Simulation summary

FeSb3 [Im-3] by PBEsol => magnetic moment per atom 0.25 Bohr magnetons per atom
Hf2SnGeO8 [Cmmm], ε_biax = +1% in the (001) plane by PBEsol => a 6.711 angstrom, unit-cell parameter b 6.770 angstrom, cell length c 6.207 angstrom, ρ 7.964 g/cc, mean nearest-neighbour distance 1.987 angstrom, minimum first-shell coordination distance d_min of Sn 2.054 angstrom
B3 AgCl, +2% [110] uniaxial strain by GW (G₀W₀@PBE) => calculated bandgap energy 2.79 eV [experiment: unstrained AgCl (Fm-3m): band gap 3.25 eV (0 K, indirect)]
Pb2SnSe3 [P-3m1], at p = 2 GPa by MACE-MPA-0 (machine-learned potential) (remark: without LO-TO splitting) => top zone-centre optical mode 166 cm⁻¹
Mn3TeO6 [R-3], ε_biax = -2% in the (0001) plane by MACE-MPA-0 (machine-learned potential) (remark: not the ground state) => E_strain 6.562 meV/atom, ⟨σ∥⟩ (tension positive) -4.140 GPa
BiAsSb6Se12 [Pm], ε_biax = +1% in the (001) plane by HSE03 (remark: doubtful: the gap is so narrow that the bands may be crossed or inverted) => calculated bandgap energy 0.03 eV
In2GaPAs2 [P3m1] by r²SCAN => volume per atom 25.7 Å^3/atom
corundum-type In2O3 [R-3c], +2% biaxial strain in the (0001) plane by PET-OMat-S+D3(BJ) (machine-learned potential) => E_strain 9.291 meV/atom, ⟨σ∥⟩ (tension positive) 5.614 GPa
CSi3 [P3m1] by GFN1-xTB (tight binding) => lowest Γ-point phonon frequency excluding acoustic modes (imaginary reported as negative) 126.4 cm⁻¹
FeNiB2 [Pmc21], applied [001]–[010] shear of +1.5% by PET-MAD-S 1.6 (machine-learned potential) => E_strain 0.697 meV/atom, shear stress 1.991 GPa
MoSTe, nanosheet, +2% uniaxial strain along the shortest lattice vector, other dimensions fixed by PBE => E_strain 3.864 meV/atom, in-plane uniaxial stress (+ tensile, − compressive) 1.905 N/m
Na2MnO3 [C2/m] by rSCAN (remark: not the ground state) => magnetic moment per atom 0.50 Bohr magnetons per atom
IrCoNiPdSi8 [R3m] by PET-OMat-S (machine-learned potential) (remark: without LO-TO splitting) => top zone-centre optical mode 377 cm⁻¹
SiGe [Cm], +3% biaxial strain in the (001) plane, other dimensions held by r²SCAN+rVV10 => calculated bandgap energy 0.47 eV [experiment: Si0.5Ge0.5 (alloy, amorphous): optical gap 1.43 eV (film, hydrogenated a-Si,Ge:H, about 50 at.% Ge, magnetron sputtered, Tauc plot)]
BiScAl2O6 [I-42m], at 4 GPa by PBEsol => volume per atom 9.8 Å^3/atom
Ta6O [C2/m], ε_biax = -3% in the (001) plane by MACE-MPA-0 (machine-learned potential) => E_strain 35.92 meV/atom, ⟨σ∥⟩ (tension positive) -12.19 GPa
ordered Ge0.75Si0.25 [Cm] by PET-OMat-S (machine-learned potential) => volume per atom 22.9 Å^3/atom
Sr2TiNbO6 [P4/mmm], +2.4% biaxial (100) strain at constant perpendicular cell length by PBEsol => DOS near EF (about ±0.2 eV) 0.224 states/eV per atom, E_strain 17.83 meV/atom, ⟨σ∥⟩ (tension positive) 9.244 GPa
CuSnO2, nanosheet, uniaxial strain of +1.6% in the sheet plane, transverse to the shortest primitive vector, no Poisson relaxation by PBEsol (remark: doubtful) => DOS near EF (about ±0.2 eV) 0.299 states/eV per atom
t-ZrO2 by PBE => calculated minimum direct band gap 4.136 eV [experiment: ZrO2 (tetragonal, P42/nmc): smallest direct gap 5.87 eV (film, nanostructure, 5 nm layers in Al2O3 nanolaminate, Al2O3 absorption subtracted, optical transmission and reflection)]
ordered In0.5Ga0.5P [P3m1], +0.8% [0001] uniaxial strain by PBE0@PBE => calculated bandgap energy 2.24 eV [experiment: In0.5Ga0.5P (phase not stated): band gap 1.83 eV (p-type)]
CuO [Fm-3m] by LAK => DOS near EF (about ±0.4 eV) 0.725 states/eV per atom
PtO2, nanosheet by PW91 => VBM depth below vacuum 7.22 eV
HfZrGe2O8 [I-4m2] by PBEsol (remark: without LO-TO splitting) => top zone-centre optical mode 888 cm⁻¹